Calculated properties

Calculations on AuBa<sub>2</sub>S<sub>3</sub> (space group Immm, #71) with r²SCAN+rVV10 yield an absorption cross section per particle volume (C<sub>abs</sub>/V) for a small sphere immersed in water, 400 to 700 nm of 6.7 μm²/μm³ and an absorption cross section per particle volume (C<sub>abs</sub>/V) for a small sphere immersed in water, 700 to 1350 nm of 12 μm²/μm³.

With r²SCAN+rVV10, we obtain for Ca<sub>5</sub>Sb<sub>2</sub> (space group C2/c, #15) a N(E<sub>F</sub>) including spin-orbit coupling of 0.43 per eV per atom.

With r²SCAN+rVV10, we obtain for C<sub>9</sub>H<sub>12</sub>N<sub>2</sub>O<sub>2</sub>S (space group P2<sub>1</sub>, #4) an electron effective mass m* of 3.10 m_e.

Calculations on thorium oxyselenide (ThOSe) (space group P4/nmm, #129) with r²SCAN shifted to the HSE06 gap yield a long-wavelength refractive index of 2.68, a high-frequency dielectric constant ε<sub>∞</sub> of 7.21, a 589 nm refractive index of 2.88, a static electronic birefringence of 0.110, an optical birefringence at 589 nm of 0.180 and a photon energy hν at the 1 per micron onset of direct absorption of 2.70 eV.

With r2SCAN meta-GGA, we obtain for Ni<sub>3</sub>RuSc<sub>2</sub> (space group R-3m, #166) a ρλ along the worst axis of 13.3 ×10⁻¹⁶ Ω m².

With r2SCAN meta-GGA, we obtain for VRuPt2 (space group P4/mmm) an abs(m<sub>spin</sub>) on V (SOC) of 1.11 μB, an abs(m<sub>spin</sub>) on Ru (SOC) of 0.57 μB and a total spin moment (SOC included) of 0.43 μB per formula unit.

Calculations on CaMnSi (space group P4/nmm, #129) with r2SCAN meta-GGA yield a size of the Mn NMR quadrupolar coupling C<sub>Q</sub> of 12.9 MHz, a Mn NQR frequency ν<sub>NQR</sub> (highest line) of 3.86 MHz, an electric field gradient V<sub>zz</sub> at Si of 0.61 ×10²¹ V/m² and an EFG asymmetry parameter η at the Si site of 0.00.

With r2SCAN meta-GGA, we obtain for B<sub>3</sub>Ni<sub>5</sub> (space group I4/mcm, #140) a Ni 3d PDOS per atom integrated over occupied states of 8.8, an E<sub>F</sub>-referenced center of mass of the occupied Ni 3d partial DOS of -2.55 eV, a B 2p PDOS per atom integrated over occupied states of 2.7 and an E<sub>F</sub>-referenced center of mass of the occupied B 2p partial DOS of -5.21 eV.

Calculations on ZnIn4P4S (space group R3m) with HSE06 hybrid DFT yield a calculated direct gap E<sub>g</sub>^dir of 1.38 eV and a calculated band gap including spin-orbit coupling of 1.34 eV.

Calculations on Ga<sub>6</sub>ScTi<sub>5</sub> (space group C2/m, #12) with r2SCAN meta-GGA yield a heat of formation of -0.52 eV per atom.

Calculations on AuBaBi<sub>2</sub>Rh (space group P2<sub>1</sub>/m, #11) with r²SCAN+rVV10 yield a ħω_p of 3.96 eV, a Fermi velocity v<sub>F</sub> (rms) of 6.11 ×10⁵ m/s, a ρ<sub>0λ</sub> product of 20.2 ×10⁻¹⁶ Ω m², a lowest free-carrier plasma energy of 2.83 eV, a ħω_p (max) of 4.46 eV and a resistivity × MFP along the best axis of 16.3 ×10⁻¹⁶ Ω m².

Calculations on AsSe<sub>4</sub>Y<sub>5</sub> (space group Immm, #71) with r2SCAN meta-GGA yield a compression modulus of 84 GPa.